Calculated properties

amorphous In-Ga-Zn oxide (In:Ga:Zn = 3:2:1), In atom (bonded to 6 O at 2.09 to 2.36 Å) (the higher in coupling of 2 such), defect-free, quenched sample 5; HSE06 on r2SCAN geometries (remark: such values missed their lab check, which had only other elements; a learned potential made the glass); ¹¹⁵In NQCC (C_Q): -223 MHz